KRa4F10 (space group I4/m)
functional: r2SCAN meta-GGA
PDOS(E_F) of radium 6d orbitals per eV per atom of Ra: 0.019
PDOS(E_F) of fluorine 2p orbitals per eV per atom of F: 1.54

monoclinic LaCu2Sn2 (space group P21/m)
functional: r2SCAN meta-GGA
plasma frequency ω_p: 4.36 eV
RMS Fermi velocity: 6.52 ×10⁵ m/s
ρ_0λ product: 17.8 ×10⁻¹⁶ Ω m²
ħω_p,min: 3.57 eV
maximum Drude plasma frequency: 4.76 eV
resistivity × MFP along the best axis: 15.0 ×10⁻¹⁶ Ω m²

Ba4Bi3MnO12 (space group Im-3m)
functional: r2SCAN meta-GGA
absolute value of the nuclear quadrupole coupling constant of bismuth: 124 MHz
highest pure quadrupole resonance frequency of bismuth: 20.6 MHz
Mn-site V_zz: 0.00 ×10²¹ V/m²

tetragonal BaPt2SnSb (space group P4/nmm), 121Sb Mössbauer parameters
functional: r2SCAN meta-GGA
Sb IS vs. InSb: 1.02 mm/s
Sb Mössbauer quadrupole coupling constant e²qQ: -1.32 mm/s
Sb-site V_zz: 3.00 ×10²¹ V/m²
EFG asymmetry parameter η at the Sb site: 0.00

Y5NiGa2 (space group Pbam)
functional: r2SCAN meta-GGA
average QTAIM charge of Y: 1.39 e
average QTAIM charge of Ni: -2.47 e
average QTAIM charge of Ga: -2.23 e

cubic Lu3HgN (space group Pm-3m)
functional: r2SCAN meta-GGA
intensity reflection coefficient at 450 nm: 53 %
intensity reflection coefficient at 550 nm: 49 %
intensity reflection coefficient at 633 nm: 49 %
intensity reflection coefficient at 650 nm: 47 %

NaTlNiF6 (space group P-31c)
functional: r2SCAN+U
μ_0M: 0.19 T

Mo3Zn3C (space group Fd-3m)
functional: r2SCAN meta-GGA
plasma frequency ω_p: 1.17 eV
RMS Fermi velocity: 2.65 ×10⁵ m/s
ρ_0λ product: 98.4 ×10⁻¹⁶ Ω m²